| crystal | symmetry | system | functional | remark | result |
|---|---|---|---|---|---|
| Ti₂Cr₂GaS₈ | Imm2 | P_S (next to 2 Cr, 1 Ga and 1 Ti), site fraction 1/16 | PBEsol | - | density of states within about 0.4 eV of the Fermi level 0.313 states/eV per atom; spin polarisation near the Fermi level -17.50 %; net spin moment of the cell 11.23 μB; largest spin moment on one atom 2.465 μB |
| MnFe₅Pt₂Ni₈ | P1 | - | PBEsol | - | density of states within about 0.4 eV of the Fermi level 0.936 states/eV per atom; spin polarisation near the Fermi level -24.68 %; largest spin moment on one atom 3.068 μB; energy of mixing from Fe3PtNi4 and Mn3PtNi4 in the C2/m structure -2.259 meV/atom |
| ZrCoSi₃ (100) | Cmmm | 3.8-Å-thick slab | PBEsol | - | surface energy 2.00 J/m² |
| Sr₅Au₂Ag | Fmmm | In_Au (site 2 of 2), site fraction 1/8 | HSE03 | - | density of states within about 0.4 eV of the Fermi level 0.628 states/eV per atom |
| ZnNi₂Se₄ | I4₁/amd | Al_Zn, site fraction 1/4 | LDA | doubtful: it includes the strain energy of another functional's geometry | substitution energy -0.48 eV |
| NbPd₄ (100) | I4/m | 12.5-Å-thick slab | r2SCAN | - | work function 4.37 eV |
| hexagonal lanthanum oxide | - | Eu_La, site fraction 1/18 | MACE-MPA-0 (machine-learned potential) | - | substitution energy 1.47 eV |
| Ca₂CrNbO₆ | P2₁/c | - | r2SCAN | not the ground state | largest spin moment on one atom 2.507 μB |
| CaPtGeSi₂ | I4mm | - | MACE-MPA-0 (machine-learned potential) | without LO-TO splitting | highest zone-center phonon 318 cm⁻¹ |
| Sc₄Ag₂HgAl | C2/m | - | r2SCAN+D3(BJ) | - | density of states within about 0.4 eV of the Fermi level 0.759 states/eV per atom |
| Mn₃CoSi (001) | P2₁3 | 11.9-Å-thick slab | PBEsol | doubtful: the cells may be in different spin or electronic states, so their differences needn't come from the stated change | surface energy 2.79 J/m² |
| Ni₆Cu₅Al | Immm | - | SevenNet-0 (machine-learned potential) | - | formation energy -0.13 eV per atom |
| Sr₂Pd₄P₃Sb | P4̄m2 | Sbᵢ (q = 0), relative to the pure elements, supercell of 30 atoms | r2SCAN | - | formation energy 0.89 eV |
| NbRh | P21/m | (010) surface, 6.8 Å film | r2SCAN | - | density of states within about 0.2 eV of the Fermi level 1.205 states/eV per atom |
| MgB₂F₈ | C2/m | 2D sheet, number of layers: 1 | LDA | - | ionization energy 10.60 eV |
| V₅Ru₂Fe (100) | I4/mmm | 8.3-Å-thick slab | HISS | - | density of states within about 0.2 eV of the Fermi level 0.543 states/eV per atom |
| IrNiSe4 | C2/m | sheet, 2 layers | PBEsol+DMFT | - | largest lasting moment of a d shell in the paramagnet 0.043 μB; largest instantaneous moment of a d shell 1.083 μB; mass enhancement of the quasiparticles 1.018 |
| Zr₆VGa₂ (101̄0) | P6̄2m | 13.0-Å-thick slab | PBEsol | - | density of states within about 0.2 eV of the Fermi level 1.095 states/eV per atom |
| Cd₂Hg₃Zn₃S₈ | P4̄ | Bi_Cd (site 1 of 2), site fraction 1/4 | r2SCAN | - | calculated widest gap near the Fermi level 1.093 eV; calculated gap between filled and empty levels 0.000 eV |
| Y6AsS5 | C2/m | - | HSE06 | - | density of states within about 0.4 eV of the Fermi level 0.350 states/eV per atom |
| Be₁₂Fe | I4/mmm | - | PBEsol+DMFT | - | largest lasting moment of a d shell in the paramagnet 0.247 μB; largest instantaneous moment of a d shell 1.633 μB |
| Ga₂S₃ (gallium(III) sulfide) | Cmc2₁ | 2D sheet, 2L | HSE06+D3 | - | mean distance to the nearest neighbour 2.284 Å; height between the outermost atoms 16.25 Å; mean spacing of the layers 9.445 Å |
| Mg₂GeO₄ (magnesium orthogermanate) | Pbam | - | MS-PBEl | - | formation energy -2.25 eV per atom |
| InAl₅N₃As₃ | Cm | Se_As (site 2 of 3), site fraction 1/9 | PBEsol | - | density of states within about 0.4 eV of the Fermi level 0.092 states/eV per atom |